DFT results

Q: What does r²SCAN with a full core hole give for an O atom (neighbours Ga at 1.85 Å (which has 4 O), In at 2.16 Å (5 O), In at 2.24 Å (3 O); 3.08 Å from the defect) at an O vacancy (charge 0; the missing O was bonded to 3 In; nearest metals In at 1.6 Å, In at 2.2 Å, In at 2.6 Å, In at 2.8 Å and Ga at 3.0 Å) in amorphous In-Ga oxide (In:Ga = 3:1) (remark: such values missed their lab check; a learned potential made the glass)?
A: The defect-induced shift of the same atom's O K-edge onset is -0.21 eV and the O K-edge absorption centroid shift relative to the same atom without the defect is -0.20 eV.

Q: What does LAK with a full core hole on r²SCAN geometries give for an O atom (of a hydroxyl; neighbours In at 2.20 Å (which has 6 O), In at 2.22 Å (6 O), In at 2.22 Å (6 O); H at 0.982 Å; 0.98 Å from the defect) at interstitial H (charge +1; as a hydroxyl; nearest metals Zn at 2.4 Å, Zn at 2.4 Å, In at 2.7 Å, In at 2.7 Å and In at 2.7 Å) in amorphous InGaZnO4 of low density (5.24 g/cm³) (remark: such values missed their lab check; a learned potential made the glass)?
A: The defect-induced shift of the same atom's O K-edge onset is 2.36 eV and the O K-edge absorption centroid shift relative to the same atom without the defect is 1.45 eV.

Task: estimate the r²SCAN with half a core hole result for an O atom (neighbours Ga at 1.83 Å (which has 4 O), Ga at 1.85 Å (4 O), Zn at 2.14 Å (4 O); 3.19 Å from the defect) at an O vacancy (charge 0; the missing O was bonded to 1 In and 2 Zn; nearest metals Zn at 1.9 Å, Zn at 2.0 Å, Ga at 2.7 Å, In at 2.7 Å and Zn at 3.5 Å) in non-crystalline In–Ga–Zn oxide with [In]:[Ga]:[Zn] = 1:1:2 (remark: such values missed their lab check; a learned potential made the glass).
Answer: defect-induced shift of the same atom's O K-edge onset 0.39 eV and O K-edge absorption centroid shift relative to the same atom without the defect 0.22 eV

Task: estimate the LAK with a full core hole on r²SCAN geometries result for an O atom (neighbours Ga at 1.86 Å (which has 4 O), Zn at 2.15 Å (5 O), In at 2.19 Å (5 O), In at 2.23 Å (6 O); 3.33 Å from the defect) at an O vacancy (charge 0; the missing O was bonded to 2 In and 2 Ga; nearest metals Ga at 1.7 Å, In at 1.9 Å, Ga at 2.6 Å, In at 2.7 Å and Ga at 3.6 Å) in non-crystalline In–Ga–Zn oxide with [In]:[Ga]:[Zn] = 2:3:1 (remark: such values missed their lab check; a learned potential made the glass).
Answer: defect-induced shift of the same atom's O K-edge onset 0.19 eV and O K-edge absorption centroid shift relative to the same atom without the defect 0.11 eV

Q: What does LAK with a full core hole on r²SCAN geometries give for an O atom (neighbours Ga at 1.85 Å (which has 4 O), In at 2.19 Å (6 O), In at 2.22 Å (4 O); 3.24 Å from the defect) at an O vacancy (charge 0; the missing O was bonded to 3 In and 1 Zn; nearest metals In at 1.9 Å, Zn at 1.9 Å, In at 2.1 Å, In at 3.2 Å and Zn at 3.5 Å) in amorphous In-Ga-Zn oxide (In:Ga:Zn = 3:2:1) (remark: such values missed their lab check; a learned potential made the glass; it may ionize in a larger cell)?
A: The defect-induced shift of the same atom's O K-edge onset is -0.10 eV and the O K-edge absorption centroid shift relative to the same atom without the defect is 0.04 eV.

Task: estimate the r²SCAN with half a core hole result for an O atom (neighbours Ga at 1.90 Å (which has 5 O), Ga at 1.91 Å (4 O), In at 2.25 Å (6 O), In at 2.43 Å (6 O); 3.97 Å from the defect) at an O vacancy (charge +2; the missing O was bonded to 1 In and 2 Ga; nearest metals Ga at 2.1 Å, In at 2.4 Å, Ga at 2.6 Å, In at 3.3 Å and In at 3.3 Å) in In-Ga-O in the amorphous phase (In:Ga at. ratio 2:1) (remark: such values missed their lab check; a learned potential made the glass).
Answer: defect-induced shift of the same atom's O K-edge onset 0.44 eV and O K-edge absorption centroid shift relative to the same atom without the defect 0.05 eV

Q: What does r²SCAN with half a core hole give for an O atom (neighbours Ga at 1.83 Å (which has 4 O), Ga at 1.86 Å (4 O), In at 2.27 Å (5 O); 3.31 Å from the defect) at an O vacancy (charge 0; the missing O was bonded to 3 Ga; nearest metals Ga at 1.7 Å, Ga at 2.2 Å, Ga at 2.2 Å, Ga at 3.4 Å and Ga at 3.5 Å) in In-Ga-O in the amorphous phase (In:Ga at. ratio 1:5) (remark: such values missed their lab check; a learned potential made the glass; includes a lasting rearrangement of the glass)?
A: The defect-induced shift of the same atom's O K-edge onset is -0.47 eV and the O K-edge absorption centroid shift relative to the same atom without the defect is -0.60 eV.

Task: estimate the r²SCAN with half a core hole result for an O atom (neighbours Ga at 1.84 Å (which has 4 O), Ga at 1.88 Å (4 O), Ga at 1.98 Å (5 O), In at 2.53 Å (6 O); 2.4 Å from the defect) at an O vacancy (charge +2; the missing O was bonded to 1 In, 2 Ga and 1 Zn; nearest metals In at 2.1 Å, Zn at 2.3 Å, Ga at 2.4 Å, Ga at 2.4 Å and In at 2.8 Å) in non-crystalline In–Ga–Zn oxide with [In]:[Ga]:[Zn] = 1:3:2 (remark: such values missed their lab check; a learned potential made the glass).
Answer: defect-induced shift of the same atom's O K-edge onset 0.53 eV and O K-edge absorption centroid shift relative to the same atom without the defect -0.44 eV

Task: estimate the r²SCAN with a full core hole result for an O atom (neighbours Ga at 1.94 Å (which has 4 O), Zn at 1.96 Å (4 O), Zn at 1.97 Å (4 O), Zn at 2.01 Å (3 O); 2.57 Å from the defect) at an O vacancy (charge +2; the missing O was bonded to 4 Zn; nearest metals Zn at 2.4 Å, Zn at 2.8 Å, Zn at 3.0 Å, Zn at 3.1 Å and Ga at 3.6 Å) in amorphous In-Ga-Zn oxide (In:Ga:Zn = 1:3:6) (remark: such values missed their lab check; a learned potential made the glass; includes a lasting rearrangement of the glass).
Answer: defect-induced shift of the same atom's O K-edge onset 0.04 eV and O K-edge absorption centroid shift relative to the same atom without the defect -0.22 eV

Task: estimate the r²SCAN with a full core hole result for an O atom (of a hydroxyl; neighbours Ga at 2.01 Å (which has 5 O), Ga at 2.12 Å (6 O), In at 2.26 Å (5 O); H at 0.989 Å; 0.99 Å from the defect) at interstitial H (charge +1; as a hydroxyl; nearest metals Ga at 2.4 Å, Ga at 2.5 Å, Ga at 2.6 Å, Ga at 2.6 Å and In at 2.7 Å) in non-crystalline In–Ga–Zn oxide with [In]:[Ga]:[Zn] = 1:4:1 (remark: such values missed their lab check; a learned potential made the glass).
Answer: defect-induced shift of the same atom's O K-edge onset 2.00 eV and O K-edge absorption centroid shift relative to the same atom without the defect 1.14 eV

Q: What does r²SCAN with half a core hole give for an O atom (of a hydroxyl; neighbours Ga at 1.88 Å (which has 4 O), Zn at 2.07 Å (5 O), Zn at 2.27 Å (5 O); H at 1.001 Å; 1.0 Å from the defect) at interstitial H (charge +1; as a hydroxyl; nearest metals Ga at 2.2 Å, Zn at 2.4 Å, Zn at 2.5 Å, Zn at 2.6 Å and Ga at 2.7 Å) in Ga-Zn-O in the amorphous phase (Ga:Zn at. ratio 1:1) (remark: such values missed their lab check; a learned potential made the glass)?
A: The defect-induced shift of the same atom's O K-edge onset is 1.97 eV and the O K-edge absorption centroid shift relative to the same atom without the defect is 1.24 eV.

Task: estimate the r²SCAN with half a core hole result for an O atom (neighbours Ga at 1.89 Å (which has 4 O), Zn at 1.91 Å (3 O), Ga at 2.03 Å (3 O); 2.69 Å from the defect) at an O vacancy (charge 0; the missing O was bonded to 2 Ga and 1 Zn; nearest metals Ga at 1.5 Å, Ga at 1.7 Å, Zn at 2.6 Å, Zn at 3.2 Å and Ga at 3.6 Å) in Ga-Zn-O in the amorphous phase (Ga:Zn at. ratio 2:1) (remark: such values missed their lab check; a learned potential made the glass).
Answer: defect-induced shift of the same atom's O K-edge onset -0.35 eV and O K-edge absorption centroid shift relative to the same atom without the defect -0.23 eV

Q: What does LAK with a full core hole on r²SCAN geometries give for an O atom (of a hydroxyl; neighbours Ga at 1.90 Å (which has 4 O), Ga at 2.15 Å (6 O), In at 2.59 Å (5 O); H at 0.986 Å; 0.99 Å from the defect) at interstitial H (charge +1; as a hydroxyl; nearest metals Ga at 2.3 Å, Ga at 2.7 Å, In at 2.7 Å, Ga at 2.8 Å and Ga at 2.9 Å) in In-Ga-O in the amorphous phase (In:Ga at. ratio 1:2) (remark: such values missed their lab check; a learned potential made the glass; includes a lasting rearrangement of the glass)?
A: The defect-induced shift of the same atom's O K-edge onset is 1.72 eV and the O K-edge absorption centroid shift relative to the same atom without the defect is 1.17 eV.